First-principles data

crystal, symmetry, theory, calculated band gap [eV]
CoO, P4₂/mnm, r²SCAN+U+rVV10, 1.1